DFT (r2SCAN) gives an extra tungsten atom in amorphous SiOₓ where x = 1.5 (defect charge +1, ensemble average over cells) (remark: the glass is a bond-switching model; an electronic state is unsure) a total magnetization at the diffusion saddle point of 1 Bohr magnetons, a nearest-neighbour distance of W at the migration saddle point of 1.87 Å and a transition-state strain energy of the glass matrix for migration of 5.86 eV.